Crystal, Symmetry, Case, Method, Result, expt.
Cs2P2S6, #71, -, r2SCAN, volume 31.6 Å³/atom, -
Mo2N, I41/amd, (001) surface, r2SCAN, work function 3.67 eV, Mo2N (phase not stated): work function = 5.33 eV